V_O with added S near the a-HfO₂/a-In₂O₃ interface, 2.4 Å from interface 1 on the amorphous In₂O₃ side
functional: r2SCAN
remark: one site in one model; a metastable level in HSE06; the glass itself may hold the carrier; includes a wider rearrangement of the stack; its depth differs with its charge; the same calculation in HSE06 missed its lab check
+1/0 trap level above the valence band edge of amorphous In₂O₃: 0.37 eV